Computed values

crystal	symmetry	system	functional	remark	result
Ni3Sb2As2	P21/c	(010) surface, 9.5 Å film	HISS	doubtful: it includes the strain energy of another functional's geometry	specific surface energy 0.83 J m⁻²
tetragonal Ti2As	I4/mmm	-	BEEF-vdW	-	N(E) within ~0.2 eV of EF 0.737 states/eV per atom
trigonal Ga3AuSc2	P3m1	neutral scandium-on-gold antisite defect, relative to the pure elements, supercell of 36 atoms	HSE06	doubtful: it includes the strain energy of another functional's geometry	E_f 2.60 eV
In3Hf5	-	film with its surfaces parallel to the (110) planes, t_film ≈ 11 Å, surface ∥ parent {100}_cubic, outermost In → Mg	PBEsol	-	theoretical electronic band gap 0.00 eV